Simulation summary

Formula	Space group	System	Theory	Quadrupole coupling constant C_Q(²⁷Al) [MHz]	Voronoi spin population of the atom [electrons]
AlN	-	nearest-neighbor Vac_{N}–Hf_{Al} pair, charge -1, spin 1/2, about C1 symmetry, nucleus: Al with 3 N at 1.93 to 1.95 Å, 2.83 Å from the atom with the most spin	DD-PBE0 on HSE06 geometries	-5.19	0.164
α-Al2O3	R-3c	Hf on Al's site next to Hf on Al's site, charge -1, spin 1/2, about Ci symmetry, nucleus: Al with 6 O at 1.83 to 1.99 Å, 3.23 Å from the atom with the most spin, mean of 2 alike	DD-PBE0 on HSE06 geometries	-4.22	0.007